DFT results

formula; symmetry; measured; theory; result
rhombohedral Ti14C13Bi; R3m; -; GGA-PBEsol; "density 5.77 g/cm³; energy above competing phases 26 meV/atom; states at Fermi level 0.16 per eV per atom"
orthorhombic LaAlO3 (lanthanum aluminum oxide); Imma; LaAlO3 (perovskite): band gap 5.6 eV (d-state bandgap); HSE06; calculated band gap 5.13 eV
monoclinic ScGaO3 (scandium gallium oxide); C2/m; -; r²SCAN; calculated least direct gap 4.18 eV
Ti3MoC4; P63/mmc; -; r²SCAN; "density 5.91 g/cm³; energy above competing phases -1 meV/atom; cohesive energy 7.08 eV/atom; states at Fermi level 0.06 per eV per atom"